Calculated properties

Crystal, System, Method, Remark, Reverse activation barrier from the separately adsorbed products [eV]
HCHO(ads) → HCO(ads) + H(ads) on Ru(0001) at a PhEt precoverage of 1.3 nm⁻², "1.59 nm² cell, PhEt: ethylbenzene", optB88-vdW//rev-vdW-DF2, the same calculation in rev-vdW-DF2 missed its lab check on clean surfaces' barriers; an adsorbed state may be short-lived, 0.58